compound; symmetry; case; method; remark; result; measured
GaIn₂N₃; P-3m1, no. 164; -; r2SCAN; without LO-TO splitting; highest Γ-point phonon frequency 585 cm^-1; -
Ga₅Ti₃; Pmmm, no. 47; -; r2SCAN; -; softest optical mode frequency at q = 0 (negative if unstable) 107.0 cm^-1; -
TiNi2P2; I4/mmm; on the lattice of ScNi2P2; SCAN; -; density of states within about 0.2 eV of the Fermi energy 0.413 states/eV per atom; -
1T-HfSe₂; P-3m1, no. 164; -; HSE06+D3(BJ); -; cell volume per atom 23.4 Å³ per atom; -
AlZn₂YMg; I-4m2, no. 119; in the MgYZn₂In lattice; HSE06; -; density of states within about 0.2 eV of the Fermi energy 0.443 states/eV per atom; -
C2ClNO; P-1; -; vdW-DF-cx; -; cell volume per atom 16.0 Å³ per atom; -
CoAsTe; Pmn2₁, no. 31; -; r2SCAN; -; B0 114 GPa; -
PbSi3CGe3; Pmm2; -; vdW-DF3-opt2; -; density of states within about 0.2 eV of the Fermi energy 0.027 states/eV per atom; -
SrNbNiAs2; I-4m2; -; HSE06; -; calculated band gap 0.00 eV; -
CuBa₄NaC₂O₁₀; I-42m, no. 121; at p = 12 GPa; DD-RSH-CAM; -; calculated band gap 5.36 eV; -
Li2CdSnS4; I-42m; -3% biaxial strain in the (001) plane; PBEsol+D3(BJ); -; "strain-induced change in total energy 7.028 meV atom⁻¹; ⟨σ∥⟩ (tension positive) -1.778 GPa"; -
AgNiY; Cmcm, no. 63; -; r2SCAN; -; electrical resistivity at 300 K 23.6 μΩ cm; -
AlB2-type ZrB₂; -; -; RPA@r2SCAN; -; formation energy -1.06 eV/atom; formation enthalpy -78 kcal/mol, or -1.13 eV/atom (C32, 298 K)
VTaSiC₃; P3m1, no. 156; -; PBEsol; without LO-TO splitting; highest Γ-point phonon frequency 752 cm^-1; -
TiCaLi₂O₄; I-42m, no. 121; -; r2SCAN+SOC; -; electron band mass 6.91 m0; -
ZnPbRb₂F₆; Fm-3m, no. 225; -; PBEsol; without LO-TO splitting; highest Γ-point phonon frequency 475 cm^-1; -
ordered Ba₀.₂₅Sr₀.₇₅Si₀.₂₅Ge₀.₇₅; Pmm2, no. 25; -; HISS; -; calculated band gap 0.00 eV; -
ZnSiN₂; P3m1, no. 156; at p = 3 GPa; HSE06; -; calculated smallest valence-to-conduction band gap at the same k-point 2.155 eV; -
Mg₂Au₂Sr₃P₄; P-3m1, no. 164; -; HSE06; -; cell volume per atom 23.2 Å³ per atom; -
ordered HfTa₀.₅Nb₂.₅S₆; P1, no. 1; -; HSE06; -; calculated band gap 1.13 eV; -
SnCuNi₂; I4/mmm, no. 139; (001) biaxial strain, ε = +1%; LDA+SOC; -; "density of states within about 0.2 eV of the Fermi energy 0.590 states/eV per atom; mean Fermi speed 5.134 10⁵ m/s"; -
CuPt-ordered Ga₀.₅Al₀.₅As; -; +1.5% biaxial (0001) strain at constant perpendicular cell length; r2SCAN; -; "strain-induced change in total energy 5.668 meV atom⁻¹; ⟨σ∥⟩ (tension positive) 2.644 GPa"; -
ScTaGa; P4/nmm; -; LDA; doubtful; density of states within about 0.2 eV of the Fermi energy 0.649 states/eV per atom; -
Ag₄LiF₅; I4/m, no. 87; -; r2SCANh; -; calculated band gap 1.39 eV; -
Ca3InO; Pm-3m; -; PBEsol; -; cell volume per atom 22.5 Å³ per atom; -
ordered CaS₀.₂Te₀.₈; I-4m2, no. 119; -; LDA; -; formation energy -1.53 eV/atom; -
AuNa₄Cl₃; Pm-3m, no. 221; -; LDA; -; electron band mass 0.46 m0; -
TiHfBS; P6₃mc, no. 186; -; mBEEF; -; cell volume per atom 14.4 Å³ per atom; -
GaZnTiMg; Pmmm, no. 47; -; PET-MAD-S 1.6 (machine-learned potential); -; softest optical mode frequency at q = 0 (negative if unstable) 120.8 cm^-1; -
BeCdO2; P-4m2; -; PBEsol+D3(BJ)-ATM; doubtful; ε(0) 12.0; -
MgGeSb₂; I-42d, no. 122; at p = 1.5 GPa; PBEsol+D3(BJ); without LO-TO splitting; highest Γ-point phonon frequency 286 cm^-1; -
Pd3Ag; Pm-3m; -2.25% biaxial strain in the (001) plane; optB88-vdW; without LO-TO splitting; highest Γ-point phonon frequency 216 cm^-1; -